Calculated properties

InRh$_{2}$Zn [P4/mmm, No. 123] (on the lattice of Rh2ZnAl) was studied in HSE12s, where its average DOS within approximately ±0.2 eV of the Fermi level equals 0.222 states/eV per atom and its average v$_{F}$ equals 8.755 10⁵ m/s.